At the DFT (r2SCAN) level, an O atom (neighbours Ga at 1.89 Å (which has 4 O), Zn at 1.92 Å (4 O), Zn at 2.12 Å (4 O), In at 2.29 Å (4 O); 3.18 Å from the defect) at an O vacancy (charge +1; the missing O was bonded to 2 In and 1 Zn; nearest metals Zn at 1.9 Å, In at 2.2 Å, In at 2.5 Å, Zn at 2.8 Å and Zn at 3.1 Å) in amorphous InGaZnO4 (cooled at 270 K/ps) (remark: not checked against measurements; a learned potential made the glass; this form is never the stable one in HSE06) shows an isotropic ¹⁷O hyperfine constant a$_{iso}$ of -84.0 MHz, a smallest-magnitude ¹⁷O A-tensor principal component of -72.0 MHz, a ¹⁷O hyperfine tensor eigenvalue of second-largest magnitude of -72.0 MHz and a ¹⁷O HFC tensor principal value of greatest magnitude of -109 MHz.